Computed values

| Compound | Space group | Theory | Bulk modulus B [GPa] |
|---|---|---|---|
| NbRuSi2 (niobium ruthenium silicide) | Immm, no. 71 | r2SCAN | 220 |
| Nd2IrCu | P21/m | r2SCAN | 80 |
| Rh3Au2Al4 intermetallic | I4/mmm, no. 139 | r2SCAN | 178 |
| Cu8HfTa7O24 (copper hafnium tantalum oxide) | P2, no. 3 | r2SCAN | 64 |
| orthorhombic Ta2ZnO6 | - | r2SCAN | 179 |
| TaNClF | C2/m, no. 12 | r2SCAN+rVV10 | 23 |
| Cu2V2Mo7S18 (copper vanadium molybdenum sulfide) | C2/m, no. 12 | r2SCAN | 68 |
| Be8Zn2Se7S3 | P2, no. 3 | r2SCAN+rVV10 | 83 |